compound	case	theory	remark	result
clean TiN(100)	(1,3-cyclohexadiene)(p-cymene)ruthenium adsorbed on a full inhibitor layer of acetylacetone (enol) (bound by Hacac → C5H7O2* + ½ H2; 3.4 per nm²), less one molecule per cell,, A = 1.78 nm² per cell	transition-state theory on r²SCAN+rVV10	not checked against measurements; its electronic state is in doubt; with estimated vibrations	log10 of the rate coefficient for molecular desorption in s⁻¹ at 150 °C 12.6
m-HfO2(-111) with surface hydroxyls present as bridging OH (2.3 nm⁻²) and terminal OH (2.3 nm⁻²)	tetrakis(dimethylamido)hafnium adsorbed on a full inhibitor layer of (dimethylamino)trimethylsilane (bound by SiMe3(NMe2) + H* → SiC3H9* + C2H7N; 3.1 per nm²), A = 1.31 nm² per cell	transition-state theory on HSE06-D3(BJ)//r²SCAN+rVV10	not checked against measurements; with estimated vibrations	log10 of the rate coefficient for molecular desorption in s⁻¹ at 150 °C 11.5; log10 of the rate coefficient for molecular desorption in s⁻¹ at 250 °C 13.0
clean Ru(0001) surface	HfCl4 adsorbed on a full inhibitor layer of 1-octanethiol (bound by OctSH → C8H17S* + ½ H2; 5.7 per nm²), A = 1.57 nm² per cell	transition-state theory on optB88-vdW//r²SCAN+rVV10	not checked against measurements; with estimated vibrations	log10 of the rate coefficient for molecular desorption in s⁻¹ at 150 °C 12.9